Calculations on Sr4NiO5 (R-3m) with r²SCAN+U yield a calculated band-gap energy of 3.16 eV.

Calculations on CaLaCo2O6 (P21) with DFT-r2SCAN yield a calculated band-gap energy of 0.00 eV.